amorphous InGaZnO4, O atom (bonded to 2 In and 1 Ga; 3.23 Å from the defect) at an O vacancy holding two H (charge +2; as one H on metal and a hydroxyl; the missing O was bonded to 2 In and 1 Zn; nearest metals In at 2.0 Å, In at 2.3 Å, Zn at 2.7 Å, Ga at 3.4 Å and Ga at 3.6 Å) / HSE06 on r²SCAN geometries (remark: such values missed their lab check; a learned potential made the glass; the structure isn't a minimum in HSE06) / ¹⁷O NMR quadrupolar coupling parameter C_Q: 3.92 MHz